Calculated properties

According to GGA-PBEsol, a Br substitutional on O in ferric oxide [R-3c] (substitution level 1/24) (remark: doubtful: the cells may be in different spin or electronic states, so their differences needn't come from the stated change) has a net spin moment of the cell of 15 μB.
According to r2SCAN+D3(BJ), a two-dimensional (2D) nanosheet of Ga2S2Te [R-3m] (layer number N = 1) has a cleavage energy of 0.33 J/m2.
According to DFT-LDA, the (0 1 0) surface plane of Ga3AlSeTe5 [Cm] (4.1 Å thick) has an ionization potential of 5.57 eV.
According to r²SCAN, the (10-10) surface plane of Y3Au5 [P-62m] (6.3 Å thick) has a surface energy of 1.26 J/m2.
At the GGA-PBEsol level, neutral O at an interstitial site in BaNi2Cu3 [Cmcm] (supercell of 24 atoms) shows a density of states within about 0.4 eV of the Fermi level of 0.727 states/eV per atom.
According to HSE, LaTl5S4 [C2/m] has a calculated band gap of 1.54 eV.
According to PBEsol+D3, a two-dimensional (2D) nanosheet of SiSbSe3 [R-3] (layer count 2) has an electron affinity of 4.41 eV.
At the MS2 level, the (1 0 0) surface plane of CoGa3 [P4_2/mnm] (6.2 Å thick) (remark: doubtful: it includes the strain energy of another functional's geometry) shows a surface energy of 1.84 J/m2.
At the LC-ωPBE level, In2Ta2CO7 [P1] (far configuration) (remark: doubtful: it includes the strain energy of another functional's geometry) shows an interaction energy of the pair (negative for attraction) of -0.205 eV.
At the HLE16 level, a two-dimensional (2D) nanosheet of mercury selenide [Pnma] (layer count 2) shows an ionization potential of 6.77 eV. When HgSe (F-43m) is measured, the ionisation energy is 5.8 eV (photoelectric threshold).
According to HISS, the (1 0 0) surface plane of Nb8Co [I4/mmm] (14.4 Å thick) (remark: doubtful) has a work function of 3.73 eV.
At the PET-OMAD-S (machine-learned potential) level, Ba4Pt4Ga6SnPb [P1] shows a formation energy of -0.69 eV/atom.
According to mBEEF, Bi substituting for Si (6-fold site) in Pt2Si3 [P63/mmc] (16.7% Bi) has a density of states within about 0.4 eV of the Fermi level of 0.363 states/eV per atom.
At the Stillinger-Weber (force field) level, Cd2HgZn2S5 [Cm] shows a bulk modulus of 71 GPa.
At the GGA-PBEsol level, Sc2ZrNiAu2Al3 [Amm2] shows a bulk modulus of 127 GPa.
At the r²SCAN level, a Cl substitutional on S (next to 2 Mo and 1 V) in a sheet of MoVS4 (substitution level 1/24) shows a lattice constant a of 3.186 Å, a lattice constant b of 5.534 Å, a height between the outermost atoms of 3.138 Å, a mean distance from the doped site to its 3 nearest neighbours of 2.471 Å and a change in area per atom of -0.056 %.
At the MACE-MPA-0 (machine-learned potential) level, Cd2Hg2SSe3 [P3m1] shows a bulk modulus of 41 GPa.
According to MS-B86bl, Zr substituting for Hf in HfTaMn2 [P4/mmm] (1 in 8) (remark: doubtful: it includes the strain energy of another functional's geometry) has a substitution energy of 0.29 eV.
According to HSE, the (1 1 0) surface plane of MoRh4Pt4 [I4/mmm] (11.5 Å thick) (remark: doubtful: it includes the strain energy of another functional's geometry) has a surface energy of 2.22 J/m2.
At the GGA-PBEsol level, the (0 0 1) surface plane of Ag4Al7 [C2/m] (19.7 Å thick) shows a work function of 4.33 eV.
At the r²SCAN level, Zr3NbAl2C2 [P3m1] shows a lattice constant a of 3.258 Å and a lattice constant c of 14.43 Å.
At the r²SCAN level, Li2Sc2TiRu3O12 [P1] shows a calculated band gap of 0.00 eV.
At the DFT-LDA level, B2CS [I-42d] shows an electron effective mass of 0.36 m_e.
At the SevenNet-l3i5+D3(BJ) (machine-learned potential) level, BaCuSeF [P4/nmm] shows a volume of 20.1 Å³/atom.